Calculated properties

When O2 adsorbed on Rh(111) precovered with 9.9 O per nm² (1.01 nm² cell) is calculated with rev-vdW-DF2 (remark: the layer rearranges into a higher form than its reference, and a lower one may exist; the search may have missed a lower arrangement of the layer), the q_ads (Bader) is -0.53 e, the adsorption-induced work function change is 0.13 eV and the maximum harmonic vibrational wavenumber of the adsorbate is 855 cm-1.
When the reaction iPrOH → C3H7O* + H* (by C-H scission; iPrOH = isopropanol) on bare Cu(111) (0.88 nm² cell) is calculated with optB88-vdW//r²SCAN+rVV10 (remark: r2SCAN+rVV10 missed its lab check on barriers; a structure isn't fully relaxed), the Ea from the adsorbed state is 1.40 eV and the apparent activation energy relative to the separated reactants is 0.80 eV.
We ran r²SCAN+rVV10 on the reaction Hf(MeCp)2Me(OMe) → Hf(MeCp)2(OMe)* + Me* (Hf(MeCp)2Me(OMe) = methoxo(methyl)bis(methylcyclopentadienyl)hafnium) at a full inhibitor layer of bis(dimethylamino)dimethylsilane (bound by SiMe2(NMe2)2 → SiC4H12N* + C2H6N*; 1.3 per nm²) on W (110), bare (supercell area of 1.48 nm²) (remark: not checked against measurements; an unconfirmed saddle; the inhibitors move aside, over an unknown barrier) and found that its apparent activation energy relative to the separated reactants is 1.37 eV, its Ea from the adsorbed state is 2.16 eV and its ΔETS, inhibited minus uninhibited surface, each at its best site is 4.45 eV.
When Ga on Al's site next to interstitial H in wurtzite AlN [P63mc] (charge -1, atom: N with 3 Al at 1.85 to 1.92 Å and 1 Ga at 1.94 Å, 1.9 Å from the defect) is calculated with HSE06 ΔSCF on r²SCAN geometries (remark: such values missed their lab check), the EB(N 1s) − EB(N 1s, perfect crystal) is -0.60 eV.
We ran LAK on r²SCAN geometries on an H atom (neighbours In at 1.79 Å (which has 5 O), In at 2.18 Å (5 O); nearest O at 2.76 and 2.79 Å) at an O vacancy holding two H (charge +2; as one H on metal and a hydroxyl; the missing O was bonded to 3 In and 1 Zn; nearest metals In at 2.0 Å, In at 2.3 Å, In at 2.4 Å, Zn at 2.4 Å and Zn at 3.0 Å) in am-InGaZnO₄ (remark: such values missed their lab check, which had only other elements; a learned potential made the glass) and found that its ²H quadrupolar coupling constant (C_Q) is 0.059 MHz and its electric-field-gradient (EFG) asymmetry η is 0.08.
When the reaction O-[C3H9Si]* + GaMe3 → O-GaMe2* + [C3H9Si]Me (GaMe3 = trimethylgallium) at a full inhibitor layer of (dimethylamino)trimethylsilane (bound by SiMe3(NMe2) + H* → SiC3H9* + C2H7N; 2.7 per nm²) on amorphous Al₂O₃ with 7.2 OH/nm² (1.11 nm² supercell, gas pressure 10 Pa) is calculated with transition-state theory on ωB97M-V//r²SCAN+rVV10 (remark: not checked against measurements; one patch of a glass that a learned potential made; the slab has a lower form; with estimated vibrations), the decadic logarithm of the rate coefficient in s⁻¹ for reaction out of the adsorbed state at 250 °C is -6.5.
When single Au atom on freestanding 1H-MoS₂ monolayer with an S divacancy formed by removing the top and bottom S atoms of one column is calculated with HSE06+rVV10 on r²SCAN+rVV10 geometries (remark: the same calculation in r2SCAN+rVV10 missed its lab check), the E_sheet + E_free atom − E_sheet+atom at the most stable site is 3.17 eV, the energy at the penetration transition state, referenced to the free atom is -0.09 eV, the most favourable site energy, adatom on the perfect sheet taken as zero is -2.37 eV and the transition-state energy for passing through the sheet, relative to an adatom on the pristine sheet is 0.71 eV.
We ran transition-state theory on ωB97M-V//PBE0-D3(BJ) on the gas-phase reaction Ga(acac)3 + H2O → Ga(OH)(acac)2 + Hacac (acac: acetylacetonato) (remark: not checked against measurements; a lower saddle may have been missed; the barrier from the reactants' complex may be much higher) and found that its log10(k′/s⁻¹), with k′ the pseudo-first-order rate constant at 100 Pa co-reactant and 200 °C is -6.7, its log10(k′/s⁻¹), with k′ the pseudo-first-order rate constant at 100 Pa co-reactant and 300 °C is -5.1 and its log10(k′/s⁻¹), with k′ the pseudo-first-order rate constant at 100 Pa co-reactant and 400 °C is -4.0.
When a substitutional Zn impurity at a lattice site 0.7 Å beneath the (101̄0) surface of Ru is calculated with rev-vdW-DF2, the height of the zinc atom over the uppermost atoms of the pristine surface is -0.44 Å, the Zn displacement from the ideal lattice site is 0.25 Å, the Zn–Ru NN distance is 2.63 Å, the QTAIM charge of Zn is 0.23 e and the largest atomic displacement in the host lattice is 0.07 Å.
We ran a collision-limit estimate on CCSD(T)//PBE0-D3(BJ) on the gas-phase reaction FeBr → Fe + Br (remark: not checked against measurements; a ground state's spin is unsure; a large T1 diagnostic) and found that its log10 of the upper limit to the high-pressure-limit rate constant (s⁻¹) at 200 °C is -11.2, its log10 of the upper limit to the high-pressure-limit rate constant (s⁻¹) at 300 °C is -6.7 and its log10 of the upper limit to the high-pressure-limit rate constant (s⁻¹) at 400 °C is -3.5.
When GeFCl₂ → GeCl₂ + F (gas phase) is calculated with PBE0-D3(BJ)//ωB97X-D3(BJ) (remark: not checked against measurements), the dissociation energy at 0 K is 3.14 eV.
When monoclinic (P21/c) Hf0.25Zr0.75O2 with Y on 12.5% of the cation sites and compensating vacancies on 3.12% of the O sites (stress-free, one quasi-random Zr21Hf7Y4O62 cell) is calculated with r²SCAN+rVV10, the average clamped static dielectric constant is 18.7, the smallest principal component of the clamped static dielectric tensor is 16.1, the intermediate principal static dielectric constant at constant strain is 19.2 and the maximum principal value of the clamped static dielectric tensor (constant strain) is 20.8.